At the RPBE on rescaled r2SCAN geometries level, a suspended 0.82 nm diameter [110]-oriented nanowire of tungsten disilicide (I4/mmm, No. 139) (periodic W6Si12 cell of 18 atoms, current parallel to the wire, at 300 K) (remark: not checked against measurements; partly reconstructed from the ideal cut) shows a ballistic conductance of 4.74 G₀, an area-normalized ballistic conductance of 0.677 ×10¹⁵ S/m², a bulk-normalized ballistic conductance per area of 5.10 and a σ/σ_bulk (same constant τ) of 2.79.
At the r2SCAN level, a suspended 0.86 nm diameter [010]-oriented nanowire of platinum silicide (Pnma, No. 62) (periodic Pt7Si7 cell of 14 atoms, current parallel to the wire, at 300 K) (remark: not checked against measurements; partly reconstructed from the ideal cut) shows a ballistic conductance of 3.14 G₀, an area-normalized ballistic conductance of 0.415 ×10¹⁵ S/m², a bulk-normalized ballistic conductance per area of 0.967 and a σ/σ_bulk (same constant τ) of 0.546.
According to PBEsol on rescaled r2SCAN geometries, a suspended 0.95 nm diameter [110]-oriented nanowire of PtAl (P213, No. 198) (periodic Al17Pt17 cell of 34 atoms, current parallel to the wire, at 300 K) (remark: not checked against measurements; partly reconstructed from the ideal cut; very sensitive to the Fermi level) has a ballistic conductance of 1.46 G₀, an area-normalized ballistic conductance of 0.159 ×10¹⁵ S/m², a bulk-normalized ballistic conductance per area of 0.787 and a σ/σ_bulk (same constant τ) of 0.604.
At the r2SCAN level, a suspended 0.78 nm diameter [111]-oriented nanowire of scandium trialuminide (Pm-3m, No. 221) (periodic Al15Sc5 cell of 20 atoms, current parallel to the wire, at 300 K) (remark: not checked against measurements; magnetic here, unlike the bulk, perhaps spuriously; another spin state competes) shows a ballistic conductance of 1.52 G₀, an area-normalized ballistic conductance of 0.244 ×10¹⁵ S/m², a bulk-normalized ballistic conductance per area of 0.446, a σ/σ_bulk (same constant τ) of 0.131 and a proportion of the ballistic conductance G_bal in the spin channel with the higher transmission of 62 %.
According to PBEsol + non-self-consistent spin-orbit coupling on rescaled r2SCAN geometries, a suspended 0.81 nm diameter [100]-oriented nanowire of niobium arsenide (I41md, No. 109) (periodic Nb5As5 cell of 10 atoms, current parallel to the wire, at 300 K) (remark: not checked against measurements; very sensitive to the Fermi level) has a ballistic-limit conductance (chemical potential shift Δμ = -0.2 eV) of 3.07 G₀, a ballistic-limit conductance (chemical potential shift Δμ = -0.1 eV) of 2.05 G₀, a ballistic-limit conductance (chemical potential shift Δμ = +0.1 eV) of 3.68 G₀ and a ballistic-limit conductance (chemical potential shift Δμ = +0.2 eV) of 3.97 G₀.
At the r2SCAN level, a suspended 0.55 nm diameter [110]-oriented nanowire of elemental silver (Fm-3m, No. 225) (temperature 300 K, axial current flow, 4 atoms in the 1D unit cell) (remark: not checked against measurements) shows a ballistic conductance of 3.00 G₀, an area-normalized ballistic conductance of 0.976 ×10¹⁵ S/m², a bulk-normalized ballistic conductance per area of 1.08 and a σ/σ_bulk (same constant τ) of 1.05.
According to r2SCAN, a suspended 0.43 nm diameter [100]-oriented nanowire of iridium (Fm-3m, No. 225) (temperature 300 K, axial current flow, 4 atoms in the 1D unit cell) (remark: not checked against measurements; magnetic here, unlike the bulk, perhaps spuriously; another spin state competes; a lower magnetic state may have been missed) has a ballistic-limit conductance (chemical potential shift Δμ = -0.2 eV) of 2.68 G₀, a ballistic-limit conductance (chemical potential shift Δμ = -0.1 eV) of 2.98 G₀, a ballistic-limit conductance (chemical potential shift Δμ = +0.1 eV) of 2.96 G₀ and a ballistic-limit conductance (chemical potential shift Δμ = +0.2 eV) of 2.95 G₀.
At the r2SCAN level, a free-standing 0.46 nm diameter [100] nanowire of Al3Ti (I4/mmm) (D022 structure, 4 atoms per repeat, as Al3Ti, 300 K, current along the wire) (remark: not checked against measurements; magnetic here, unlike the bulk, perhaps spuriously; functionals differ widely on its moments; another spin state competes; gapped, so only thermal carriers conduct and the value is very unsure) shows a ballistic conductance of 0.0161 G₀, an area-normalized ballistic conductance of 0.0076 ×10¹⁵ S/m², a bulk-normalized ballistic conductance per area of 0.0139 and a σ/σ_bulk (same constant τ) of 0.0041.
According to PBEsol, a free-standing 0.63 nm diameter [100] nanowire of Pt (Fm-3m) (8 atoms per repeat, 300 K, current along the wire) (remark: not checked against measurements; another spin state competes) has a ballistic-limit conductance (chemical potential shift Δμ = -0.2 eV) of 4.28 G₀, a ballistic-limit conductance (chemical potential shift Δμ = -0.1 eV) of 4.60 G₀, a ballistic-limit conductance (chemical potential shift Δμ = +0.1 eV) of 4.49 G₀ and a ballistic-limit conductance (chemical potential shift Δμ = +0.2 eV) of 4.64 G₀.
According to PBEsol, a suspended 0.46 nm diameter [2-1-10]-oriented nanowire of cobalt (P63/mmc, No. 194) (temperature 300 K, axial current flow, 4 atoms in the 1D unit cell) (remark: not checked against measurements) has a ballistic conductance of 4.36 G₀, an area-normalized ballistic conductance of 2.01 ×10¹⁵ S/m², a bulk-normalized ballistic conductance per area of 1.80, a σ/σ_bulk (same constant τ) of 1.83 and a percentage of ballistic conductance carried by majority-spin electrons of 34 %.
At the PBEsol + non-self-consistent spin-orbit coupling on rescaled r2SCAN geometries level, a free-standing 0.57 nm diameter [10-10] nanowire of TaN (P-6m2) (12 atoms per repeat, as Ta6N6, 300 K, current along the wire) (remark: not checked against measurements; run without spin, though it may be magnetic) shows a ballistic-limit conductance (chemical potential shift Δμ = -0.2 eV) of 1.48 G₀, a ballistic-limit conductance (chemical potential shift Δμ = -0.1 eV) of 0.684 G₀, a ballistic-limit conductance (chemical potential shift Δμ = +0.1 eV) of 0.766 G₀ and a ballistic-limit conductance (chemical potential shift Δμ = +0.2 eV) of 1.57 G₀.
At the RPBE on rescaled r2SCAN geometries level, a suspended 0.95 nm diameter [100]-oriented nanowire of iridium monosilicide (Pnma, No. 62) (periodic Ir14Si14 cell of 28 atoms, current parallel to the wire, at 300 K) (remark: not checked against measurements) shows a ballistic conductance of 2.21 G₀, an area-normalized ballistic conductance of 0.235 ×10¹⁵ S/m², a bulk-normalized ballistic conductance per area of 1.19 and a σ/σ_bulk (same constant τ) of 0.945.
According to r2SCAN, a suspended 1.65 nm diameter [111]-oriented nanowire of tungsten (Im-3m, No. 229) (temperature 300 K, axial current flow, 37 atoms in the 1D unit cell) (remark: not checked against measurements) has a ballistic-limit conductance (chemical potential shift Δμ = -0.2 eV) of 22.9 G₀, a ballistic-limit conductance (chemical potential shift Δμ = -0.1 eV) of 25.8 G₀, a ballistic-limit conductance (chemical potential shift Δμ = +0.1 eV) of 30.7 G₀ and a ballistic-limit conductance (chemical potential shift Δμ = +0.2 eV) of 31.9 G₀.
At the PBEsol on rescaled r2SCAN geometries level, a suspended 0.8 nm diameter [111]-oriented nanowire of rhodium metal (Fm-3m, No. 225) (temperature 300 K, axial current flow, 24 atoms in the 1D unit cell) (remark: not checked against measurements) shows a ballistic conductance of 5.09 G₀, an area-normalized ballistic conductance of 0.796 ×10¹⁵ S/m², a bulk-normalized ballistic conductance per area of 0.358, a σ/σ_bulk (same constant τ) of 0.0991 and a percentage of ballistic conductance carried by majority-spin electrons of 61 %.
According to r2SCAN, a suspended 0.98 nm diameter [110]-oriented nanowire of IrAl (Pm-3m, No. 221) (periodic Al12Ir12 cell of 24 atoms, current parallel to the wire, at 300 K) (remark: not checked against measurements) has a ballistic-limit conductance (chemical potential shift Δμ = -0.2 eV) of 7.13 G₀, a ballistic-limit conductance (chemical potential shift Δμ = -0.1 eV) of 6.09 G₀, a ballistic-limit conductance (chemical potential shift Δμ = +0.1 eV) of 8.66 G₀ and a ballistic-limit conductance (chemical potential shift Δμ = +0.2 eV) of 8.02 G₀.
According to PBEsol on rescaled r2SCAN geometries, a suspended 0.46 nm diameter [100]-oriented nanowire of rhodium silicide (P213, No. 198) (periodic Rh3Si3 cell of 6 atoms, current parallel to the wire, at 300 K) (remark: not checked against measurements; partly reconstructed from the ideal cut) has a ballistic-limit conductance (chemical potential shift Δμ = -0.2 eV) of 2.85 G₀, a ballistic-limit conductance (chemical potential shift Δμ = -0.1 eV) of 2.98 G₀, a ballistic-limit conductance (chemical potential shift Δμ = +0.1 eV) of 3.02 G₀ and a ballistic-limit conductance (chemical potential shift Δμ = +0.2 eV) of 3.72 G₀.
According to r2SCAN, a suspended 0.56 nm diameter [001]-oriented nanowire of titanium disilicide (Fddd, No. 70) (a < b < c setting, 15 atoms per wire unit cell, composition Ti5Si10, T = 300 K, transport along the wire axis) (remark: not checked against measurements; partly reconstructed from the ideal cut; magnetic here, unlike the bulk, perhaps spuriously) has a ballistic-limit conductance (chemical potential shift Δμ = -0.2 eV) of 0.510 G₀, a ballistic-limit conductance (chemical potential shift Δμ = -0.1 eV) of 0.317 G₀, a ballistic-limit conductance (chemical potential shift Δμ = +0.1 eV) of 0.243 G₀ and a ballistic-limit conductance (chemical potential shift Δμ = +0.2 eV) of 0.347 G₀.
According to PBEsol on rescaled r2SCAN geometries, a suspended 1.55 nm diameter [111]-oriented nanowire of rhodium aluminide (Pm-3m, No. 221) (periodic Al37Rh37 cell of 74 atoms, current parallel to the wire, at 300 K) (remark: not checked against measurements; a slightly lower magnetic state may exist; the k-mesh may miscount a channel) has a ballistic-limit conductance (chemical potential shift Δμ = -0.2 eV) of 9.41 G₀, a ballistic-limit conductance (chemical potential shift Δμ = -0.1 eV) of 9.98 G₀, a ballistic-limit conductance (chemical potential shift Δμ = +0.1 eV) of 5.28 G₀ and a ballistic-limit conductance (chemical potential shift Δμ = +0.2 eV) of 5.28 G₀.
According to r2SCAN, a suspended 1.52 nm diameter [110]-oriented nanowire of ruthenium aluminide (Pm-3m, No. 221) (periodic Al29Ru29 cell of 58 atoms, current parallel to the wire, at 300 K) (remark: not checked against measurements; magnetic here, unlike the bulk, perhaps spuriously; functionals differ widely on its moments; the k-mesh may miscount a channel) has a ballistic conductance of 13.4 G₀, an area-normalized ballistic conductance of 0.570 ×10¹⁵ S/m², a bulk-normalized ballistic conductance per area of 0.419, a σ/σ_bulk (same constant τ) of 0.212 and a percentage of ballistic conductance carried by majority-spin electrons of 51 %.
At the PBEsol on rescaled r2SCAN geometries level, a suspended 0.94 nm diameter [110]-oriented nanowire of nickel monoaluminide (Pm-3m, No. 221) (periodic Al12Ni12 cell of 24 atoms, current parallel to the wire, at 300 K) (remark: not checked against measurements) shows a ballistic conductance of 8.40 G₀, an area-normalized ballistic conductance of 0.936 ×10¹⁵ S/m², a bulk-normalized ballistic conductance per area of 0.907 and a σ/σ_bulk (same constant τ) of 0.687.
According to r2SCAN, a free-standing 0.48 nm diameter [100] nanowire of Mo3Al (Pm-3n) (6 atoms per repeat, as Al2Mo4, 300 K, current along the wire) (remark: not checked against measurements) has a ballistic-limit conductance (chemical potential shift Δμ = -0.2 eV) of 3.99 G₀, a ballistic-limit conductance (chemical potential shift Δμ = -0.1 eV) of 4.00 G₀, a ballistic-limit conductance (chemical potential shift Δμ = +0.1 eV) of 3.56 G₀ and a ballistic-limit conductance (chemical potential shift Δμ = +0.2 eV) of 3.46 G₀.
At the PBEsol + non-self-consistent spin-orbit coupling on rescaled r2SCAN geometries level, a suspended 0.58 nm diameter [110]-oriented nanowire of molybdenum disilicide (I4/mmm, No. 139) (periodic Mo3Si6 cell of 9 atoms, current parallel to the wire, at 300 K) (remark: not checked against measurements; partly reconstructed from the ideal cut) shows a ballistic-limit conductance (chemical potential shift Δμ = -0.2 eV) of 2.05 G₀, a ballistic-limit conductance (chemical potential shift Δμ = -0.1 eV) of 0.942 G₀, a ballistic-limit conductance (chemical potential shift Δμ = +0.1 eV) of 0.884 G₀ and a ballistic-limit conductance (chemical potential shift Δμ = +0.2 eV) of 1.83 G₀.
According to PBEsol on rescaled r2SCAN geometries, a suspended 0.44 nm diameter [2-1-10]-oriented nanowire of osmium (P63/mmc, No. 194) (temperature 300 K, axial current flow, 3 atoms in the 1D unit cell) (remark: not checked against measurements) has a ballistic conductance of 2.53 G₀, an area-normalized ballistic conductance of 1.28 ×10¹⁵ S/m², a bulk-normalized ballistic conductance per area of 1.08, a σ/σ_bulk (same constant τ) of 0.691 and a percentage of ballistic conductance carried by majority-spin electrons of 40 %.
According to RPBE on rescaled r2SCAN geometries, a free-standing 1.98 nm diameter [110] nanowire of Al (Fm-3m) (55 atoms per repeat, 300 K, current along the wire) (remark: not checked against measurements) has a ballistic conductance of 39.1 G₀, an area-normalized ballistic conductance of 0.944 ×10¹⁵ S/m², a bulk-normalized ballistic conductance per area of 0.655 and a σ/σ_bulk (same constant τ) of 0.432.
At the PBEsol + non-self-consistent spin-orbit coupling on rescaled r2SCAN geometries level, a suspended 1.73 nm diameter [111]-oriented nanowire of tantalum metal (Im-3m, No. 229) (temperature 300 K, axial current flow, 37 atoms in the 1D unit cell) (remark: not checked against measurements; functionals differ widely on its moments; its moments gain little, and may vanish with more k-points; the k-mesh may miscount a channel) shows a ballistic-limit conductance (chemical potential shift Δμ = -0.2 eV) of 20.9 G₀, a ballistic-limit conductance (chemical potential shift Δμ = -0.1 eV) of 21.5 G₀, a ballistic-limit conductance (chemical potential shift Δμ = +0.1 eV) of 23.3 G₀ and a ballistic-limit conductance (chemical potential shift Δμ = +0.2 eV) of 23.6 G₀.
According to PBEsol on rescaled r2SCAN geometries, a suspended 0.85 nm diameter [100]-oriented nanowire of titanium aluminide (P4/mmm, No. 123) (indices of the four-atom cell, 14 atoms per repeat, as Al7Ti7, 300 K, current along the wire) (remark: not checked against measurements; very sensitive to the Fermi level) has a ballistic-limit conductance (chemical potential shift Δμ = -0.2 eV) of 3.33 G₀, a ballistic-limit conductance (chemical potential shift Δμ = -0.1 eV) of 1.93 G₀, a ballistic-limit conductance (chemical potential shift Δμ = +0.1 eV) of 2.73 G₀ and a ballistic-limit conductance (chemical potential shift Δμ = +0.2 eV) of 2.96 G₀.
At the PBEsol on rescaled r2SCAN geometries level, a suspended 1.15 nm diameter [10-10]-oriented nanowire of ruthenium metal (P63/mmc, No. 194) (temperature 300 K, axial current flow, 36 atoms in the 1D unit cell) (remark: not checked against measurements; functionals differ widely on its moments) shows a ballistic conductance of 7.71 G₀, an area-normalized ballistic conductance of 0.581 ×10¹⁵ S/m², a bulk-normalized ballistic conductance per area of 0.410, a σ/σ_bulk (same constant τ) of 0.110 and a percentage of ballistic conductance carried by majority-spin electrons of 45 %.
At the PBEsol + non-self-consistent spin-orbit coupling on rescaled r2SCAN geometries level, a free-standing 1.06 nm diameter [100] nanowire of Nb (Im-3m) (16 atoms per repeat, 300 K, current along the wire) (remark: not checked against measurements; the k-mesh may miscount a channel; run without spin, though it may be magnetic) shows a ballistic-limit conductance (chemical potential shift Δμ = -0.2 eV) of 11.2 G₀, a ballistic-limit conductance (chemical potential shift Δμ = -0.1 eV) of 11.0 G₀, a ballistic-limit conductance (chemical potential shift Δμ = +0.1 eV) of 13.1 G₀ and a ballistic-limit conductance (chemical potential shift Δμ = +0.2 eV) of 16.4 G₀.
According to PBEsol + non-self-consistent spin-orbit coupling on rescaled r2SCAN geometries, a suspended 1.01 nm diameter [100]-oriented nanowire of molybdenum (Im-3m, No. 229) (temperature 300 K, axial current flow, 16 atoms in the 1D unit cell) (remark: not checked against measurements) has a ballistic-limit conductance (chemical potential shift Δμ = -0.2 eV) of 9.81 G₀, a ballistic-limit conductance (chemical potential shift Δμ = -0.1 eV) of 11.8 G₀, a ballistic-limit conductance (chemical potential shift Δμ = +0.1 eV) of 11.8 G₀ and a ballistic-limit conductance (chemical potential shift Δμ = +0.2 eV) of 15.9 G₀.
According to PBEsol + non-self-consistent spin-orbit coupling on rescaled r2SCAN geometries, a suspended 0.99 nm diameter [111]-oriented nanowire of gold (Fm-3m, No. 225) (temperature 300 K, axial current flow, 31 atoms in the 1D unit cell) (remark: not checked against measurements) has a ballistic-limit conductance (chemical potential shift Δμ = -0.2 eV) of 3.26 G₀, a ballistic-limit conductance (chemical potential shift Δμ = -0.1 eV) of 5.57 G₀, a ballistic-limit conductance (chemical potential shift Δμ = +0.1 eV) of 6.02 G₀ and a ballistic-limit conductance (chemical potential shift Δμ = +0.2 eV) of 5.30 G₀.
At the r2SCAN level, a suspended 0.49 nm diameter [100]-oriented nanowire of niobium phosphide (I41md, No. 109) (periodic Nb2P2 cell of 4 atoms, current parallel to the wire, at 300 K) (remark: not checked against measurements) shows a ballistic-limit conductance (chemical potential shift Δμ = -0.2 eV) of 0.867 G₀, a ballistic-limit conductance (chemical potential shift Δμ = -0.1 eV) of 0.0939 G₀, a ballistic-limit conductance (chemical potential shift Δμ = +0.1 eV) of 0.199 G₀ and a ballistic-limit conductance (chemical potential shift Δμ = +0.2 eV) of 1.14 G₀.
According to PBEsol on rescaled r2SCAN geometries, a suspended 0.81 nm diameter [110]-oriented nanowire of cobalt monosilicide (P213, No. 198) (periodic Co15Si15 cell of 30 atoms, current parallel to the wire, at 300 K) (remark: not checked against measurements; very sensitive to the Fermi level) has a ballistic-limit conductance (chemical potential shift Δμ = -0.2 eV) of 1.49 G₀, a ballistic-limit conductance (chemical potential shift Δμ = -0.1 eV) of 1.36 G₀, a ballistic-limit conductance (chemical potential shift Δμ = +0.1 eV) of 1.90 G₀ and a ballistic-limit conductance (chemical potential shift Δμ = +0.2 eV) of 2.30 G₀.